First-principles data

LDA gives the monoclinic ZnCd3Se3Te(010) surface (Cm) (10.7 Å thick film) an ionization potential of 5.7 eV.
r²SCAN predicts that the (10-11) surface of Nd2O2S (P-3m1) (6.0 Å film) (remark: doubtful: the cell isn't fully relaxed) has an ionization potential of 2.4 eV.
HSE gives the (110) surface of Fr2KAlCl6 (Fm-3m) (11.2 Å film) an ionization potential of 7.2 eV.
r²SCAN predicts that the (100) surface of triclinic CuWO4 (P-1) (13.9 Å film) (remark: not the ground state) has an ionization potential of 5.9 eV.
HISS+SOC predicts that the tetragonal AlNaI4(100) surface (I-4) (10.7 Å thick film) has an ionization potential of 7.4 eV.
r²SCAN predicts that the (110) surface of Fr2NaInF6 (Fm-3m) (6.4 Å film) has an ionization potential of 7.8 eV.
LDA predicts that the (010) surface of BiSeI (Pnma) (4.2 Å film) has an ionization potential of 6.2 eV. Experimentally, BiSeI (Pnma) has an ionisation energy of 6.3 eV (approximate, BiOI contamination on sample surface).
HSE gives the monoclinic SnMgGe2O6(001) surface (C2/c) (10.7 Å thick film) an ionization potential of 6.6 eV.
GGA-PBEsol predicts that the orthorhombic Ag2TeS(110) surface (Cmc2_1) (4.1 Å thick film) has an ionization potential of 5.4 eV.
GAM gives the orthorhombic CdCa2As2(010) surface (Cmc2_1) (16.2 Å thick film) an ionization potential of 3.2 eV.
HSE predicts that the rhombohedral Zn2CdMg2Se5(11-20) surface (R3m) (6.2 Å thick film) has an ionization potential of 6.3 eV.
HISS+SOC predicts that a 2D form of monoclinic Sb2OSSe (C2/m) (1 monolayer) has an ionization potential of 5.9 eV.
TM predicts that the monoclinic In4S3Se3(100) surface (C2) (4.9 Å thick film) has an ionization potential of 6.0 eV.
HSE06+D3(BJ) gives a 2D form of monoclinic CdPbBr2I2 (C2/m) (4-layer-thick film) an ionization potential of 7.0 eV.
rMGGAC predicts that the B-Ta2O5(110) surface (C2/c) (9.1 Å thick film) has an ionization potential of 6.9 eV.
rVV10 gives the (100) surface of Cd2ZnSeTe2 (I-4m2) (11.0 Å film) an ionization potential of 5.3 eV.
optB88-vdW gives a 2D form of monoclinic SnGeIn4Te8 (C2/m) (2-layer-thick film) an ionization potential of 5.1 eV.
TASK gives a (100) surface slab of Tl3Na2Br5 (ca. 13 Å thick, in the ordered crystal's own setting) an ionization potential of 6.0 eV.
r²SCAN gives the monoclinic MnCaF6(100) surface (C2/m) (3.9 Å thick film) an ionization potential of 8.4 eV.
r2SCAN+D3(BJ)-ATM gives a sheet of Hf3ZrTiSe10 an ionization potential of 5.8 eV.
GGA-PBEsol gives the (100) surface of BaNb2O6 (Pbam) (6.1 Å film) an ionization potential of 5.8 eV.
HSE12 predicts that the rhombohedral SnMnTl2Cl6(11-20) surface (R-3) (7.4 Å thick film) (remark: not the ground state) has an ionization potential of 7.6 eV.
HSE gives the hexagonal CuMgP(10-10) surface (P6_3mc) (6.8 Å thick film) an ionization potential of 4.7 eV.
GGA-PBEsol predicts that the (110) surface of MgC2 (P42/mnm) (11.1 Å film) has an ionization potential of 6.3 eV.